r2SCAN gives a metal with a share of the trapped electrons at an O vacancy holding one H (charge -1; with two electrons trapped on metals) in amorphous ternary oxide containing indium and zinc in a mole ratio of 1 to 2 (remark: such values missed their lab check; a learned potential made the glass; most sites may ionize in a larger cell; some sites include a lasting rearrangement of the glass; most sites are probably less stable than at charge +1) a mean absolute ⁶⁷Zn quadrupolar coupling constant C_Q over 19 sites where that atom is Zn of 21.7 MHz, a 19-site minimum of the magnitude of C_Q = eQV_zz/h for Zn-67 where the atom in question is Zn of 7.4 MHz, a maximum absolute nuclear quadrupole coupling constant C_Q of zinc-67 among 19 sites where that atom is zinc of 45.8 MHz, a site-to-site variation in the absolute ⁶⁷Zn quadrupole coupling constant C_Q (1σ, 19 zinc sites) of 12.4 MHz, a ⟨abs(C_Q)⟩ of ⁶⁷Zn over 4 sites bonded to 2 O of 42.2 MHz and a ⟨abs(C_Q)⟩ of ⁶⁷Zn over 15 sites bonded to 3 O of 16.2 MHz.